Simulation summary

Within DFT (PBE), MnO4Ta (space group Pc, No. 7) is found to have an energy of formation of -2.31 eV/atom.
Within r2SCAN+rVV10, CsTe2Y (space group R-3m, No. 166) is found to have an energy of formation of -1.67 eV/atom.
Within DFT (r2SCAN), cesium hexafluorotantalate (space group R-3, No. 148) is found to have an energy of formation of -3.54 eV/atom.
Al3Be4In5S16 (space group P-1, No. 2) was studied in r2SCANh, where its energy of formation equals -1.03 eV/atom.